Sn3GeSi2 (P-1)
functional: r²SCAN
V/N: 27.4 Å^3/atom

GaMnInF<sub>6</sub> (No. 149), +3% biaxial strain parallel to (0001), zero out-of-plane strain
functional: r2SCAN+rVV10
largest on-site spin moment: 4.464 μ_B
strain energy: 11.62 meV/atom
average in-plane normal stress (+ tensile, − compressive): 3.659 GPa

NiRh<sub>3</sub> (No. 187)
functional: r2SCAN+rVV10
remark: not the ground state; doubtful
V/N: 12.9 Å^3/atom

Al<sub>3</sub>PdZr<sub>3</sub>Si<sub>2</sub> (No. 189)
functional: LDA
V/N: 16.4 Å^3/atom